First-principles data

compound  space group  theory  electron effective mass m* [m0]
Ba$_{2}$MnTaO$_{6}$  #62  r2SCAN+U  0.98
Rb$_{5}$Se$_{3}$  #87  r2SCAN+rVV10  0.57
TlPb2InBr6  R3  r2SCAN+rVV10  1.20
Cs$_{2}$AuTaS$_{4}$  #70  r2SCAN+rVV10  1.40
CuPtF6  Cc  r²SCAN  12.00
CsNa(ClO$_{3}$)$_{2}$  #15  r²SCAN  2.20
LiVF$_{3}$  #161  r2SCAN+U  0.61
PmF$_{3}$  #139  r²SCAN  0.56
SrEr$_{2}$Se$_{4}$  #62  r2SCAN+rVV10  0.47
Rb$_{2}$NpSi$_{3}$O$_{9}$  #176  r²SCAN  32.00
Li$_{5}$Mn$_{3}$O$_{8}$  #1  r2SCAN+U  5.00
La$_{2}$N$_{2}$S  #15  r²SCAN  0.55
InGa$_{2}$AlSe$_{6}$  #15  r2SCAN+rVV10  0.13
wurtzite MnO  P63mc  r2SCAN+U  0.36
Ra$_{3}$Y$_{4}$O$_{9}$  #155  r²SCAN  0.44
CN3SO2F3  P21/c  r2SCAN+rVV10  9.50
FeRuO$_{4}$  #14  r2SCAN+U  1.90
ScVO3  R-3  r2SCAN+U  2.40
BaHgSe$_{2}$  #26  r2SCAN+rVV10  0.36
Na$_{2}$TlInF$_{6}$  #146  r²SCAN  0.83
CsOsO$_{4}$  #88  r²SCAN  5.80
KRaTaS4  P21/m  r2SCAN+rVV10  1.30
KCaTiCl$_{6}$  #15  r2SCAN+U+rVV10  27.00
Sn$_{2}$GeTe$_{3}$  #164  r2SCAN+rVV10  0.13
FrBrCl2  R-3m  r2SCAN+rVV10  1.00
Tl$_{3}$AgMg$_{2}$F$_{9}$  #12  r²SCAN  18.00
La2MnFeO6  P-1  r2SCAN+U  1.40
BaSr$_{4}$Te$_{5}$  #139  r2SCAN+rVV10  0.40
Ca5Bi3H  P63/mcm  r2SCAN+rVV10  1.40
YTi$_{2}$TaO$_{8}$  #12  r²SCAN  1.60
Na$_{2}$BeGeO$_{4}$  #14  r²SCAN  0.45
KZrSnF$_{7}$  #53  r²SCAN  12.00